DFT results

Cs2Rh2NiS4 (Cmme), -2.4% biaxial strain in the (001) plane | HSE06 hybrid DFT | calculated band gap 0.6 eV
Cd3Pb2Se4Te (R3m) | BEEF-vdW (remark: doubtful: the gap is so narrow that the bands may be inverted) | mean electron effective mass 0.20 m_e
PdAg2O (Cmcm) | MACE-MPA-0 (machine-learned potential) | shear modulus (Hill average) 12.75 GPa | Young's modulus (Hill average) 36.29 GPa | Poisson's ratio (Hill average) 0.423 | longitudinal speed of sound in a polycrystal 3.245 km/s | transverse speed of sound in a polycrystal 1.185 km/s | elastic Debye temperature 160.8 K
scheelite-type lutetium orthovanadate (I4_1/a), -3.6% biaxial strain in the (110) plane | DFT (PBEsol) | energy relative to the unstrained cell 18.76 meV/atom | mean in-plane stress, positive in tension -6.651 GPa